Simulation summary

With r2SCAN+rVV10, we obtain for the (001) surface of Co3B (Pnma) (10.9 Å film) a vacuum work function of 4.8 eV.

Calculations on trigonal N₂TaZr(101̄0) (P3̄m1) (5.2 Å slab) with DFT-PBEsol yield a vacuum work function of 4.0 eV.

With DFT-PBEsol, we obtain for orthorhombic B₄V₃(100) (Immm) (5.9 Å slab) a vacuum work function of 4.7 eV.

With DFT-PBEsol, we obtain for cubic Al₁₂W(001) (Im3̄) (11.3 Å slab) a vacuum work function of 4.1 eV.

Calculations on the (100) surface of MoWSi4 (Cmmm) (9.0 Å film) with SCAN yield a vacuum work function of 4.3 eV.

Calculations on trigonal Al₂N₃Y(101̄0) (P3̄m1) (5.4 Å slab) with BLYP yield a vacuum work function of 4.1 eV.

Calculations on orthorhombic IrO₄Ti(100) (Cmmm) (6.4 Å slab) with DFT-PBE yield a vacuum work function of 5.6 eV.

Calculations on tetragonal LaNiSi(110) (I4₁md) (7.3 Å slab) with DFT-PBEsol yield a vacuum work function of 3.4 eV.

Calculations on the (10-10) surface of Pt2CuAl6 (P-3m1) (14.3 Å film) with DFT-PBE yield a vacuum work function of 4.3 eV.

Calculations on the (101) facet of tetragonal CuO (cupric oxide) (P4₂/mmc) (7.6 Å slab) with DFT-PBE yield a vacuum work function of 5.4 eV. Measurements on CuO (C2/c) find a work function of 5.34 eV (photoemission).

Calculations on the (010) surface of C54 TiSi2 (Fddd) (10.2 Å film) with DFT-PBE yield a vacuum work function of 4.6 eV. When TiSi2 (Fddd) is measured, the work function is 3.95 eV.

Calculations on tetragonal AgCuTi₂(110) (P4mm) (6.7 Å slab) with r2SCAN+SOC yield a vacuum work function of 4.3 eV.